| Formula | Space group | System | Theory | Result |
|---|---|---|---|---|
| silver aluminate (AgAlO2) | P63/mmc | +1% uniaxial strain along [0001] | DFT (r2SCAN) | energy relative to the unstrained cell 1.652 meV/atom; uniaxial stress, positive in tension 4.743 GPa |
| tin carbide (SnC) | P42/mnm | +0.5% uniaxial strain along [001] | DFT (r2SCAN) | energy relative to the unstrained cell 0.331 meV/atom; uniaxial stress, positive in tension 1.255 GPa |
| titanium nitride (TiN) | - | +1.5% biaxial strain in the (001) plane | GFN1-xTB (tight binding) | energy relative to the unstrained cell 5.372 meV/atom; mean in-plane stress, positive in tension 5.387 GPa |
| germanium-III | - | +2.25% shear strain between [110] and [001] | DFT (r2SCAN) | energy relative to the unstrained cell 1.866 meV/atom; shear stress 1.268 GPa |
| Pb5S3Se2 | R-3m | -1.5% uniaxial strain along [0001] | BEEF-vdW | energy relative to the unstrained cell 1.013 meV/atom; uniaxial stress, positive in tension -0.716 GPa |
| Cs2ScAlTe4 | C2 | +3% biaxial strain in the (001) plane, other dimensions held | DFT (r2SCAN) | energy relative to the unstrained cell 5.292 meV/atom; mean in-plane stress, positive in tension 0.580 GPa |
| Mg3AlGaSe6 | R3m | +3% uniaxial strain along [1-100], other dimensions held | r2SCAN+D3(BJ) | energy relative to the unstrained cell 5.190 meV/atom; uniaxial stress, positive in tension 2.244 GPa |
| β-GaS | P63/mmc | +2% uniaxial strain along [11-20] | optB88-vdW | energy relative to the unstrained cell 2.539 meV/atom; uniaxial stress, positive in tension 1.766 GPa |
| Nb10CoRh | C2/m | +3% biaxial strain in the (100) plane | PET-OMat-S (machine-learned potential) | energy relative to the unstrained cell 21.18 meV/atom; mean in-plane stress, positive in tension 6.294 GPa |
| Ba3SrNb2O9 | P-3m1 | +2.4% biaxial strain in the (0001) plane | DFT (PBEsol) | energy relative to the unstrained cell 9.784 meV/atom; mean in-plane stress, positive in tension 4.106 GPa |
| CsAgAsCl6 | C2 | +0.5% uniaxial strain along [001] | DFT (PBEsol) | energy relative to the unstrained cell 0.040 meV/atom; uniaxial stress, positive in tension 0.042 GPa |
| AlBN2 | P-4m2 | -4.5% uniaxial strain along [100], other dimensions held | PET-OMat-S (machine-learned potential) | energy relative to the unstrained cell 32.79 meV/atom; uniaxial stress, positive in tension -29.92 GPa |